First-principles data

- wurtzite aluminum nitride (P6₃mc, No. 186), vanadium substitutional on aluminum, net magnetization 2 μB (q = 0), 3 μB (q = -1): HISS (remark: such values missed their lab check) emission width at 0 K (hole capture at charge -1) 0.66 eV
- bare GaAs(110), band of the Ga-Cl stretch of Cl bonded to Ga (one mode per cell) at the reacting site after the step MoO2Cl2 → MoO2Cl* + Cl*, 1.4 nm² cell: r²SCAN+rVV10 (remark: not checked against measurements; the product may have lower forms) infrared intensity (per cell, field normal to the surface) 6.5 km/mol
- added Nb atom in a-Ta₃₉Al₁₄N₄₇, relaxation started from the biggest holes in the network, averaged over sites: RPBE on r²SCAN geometries (remark: the same calculation in r2SCAN missed its lab check; a learned potential made the glass; single hops understate the barrier to diffusion) barrier of the easiest single hop 1.54 eV, solution energy at the easiest hop's saddle (against bulk Nb) 2.66 eV
- bare molybdenum (110) substrate, band of the up-and-down vibration of H bonded to three Mo (mixed with the in-plane vibration of H bonded to three Mo; the higher in wavenumber of 2 such; one mode per cell) at the reacting site before the step SiH2* → SiH* + H* (earlier: SiH4 dissociates at its bond to H, then the fragment gives H to the face), cell area 1.1 nm²: r²SCAN+rVV10 (remark: not checked against measurements) infrared intensity (per cell, field normal to the surface) 0.2 km/mol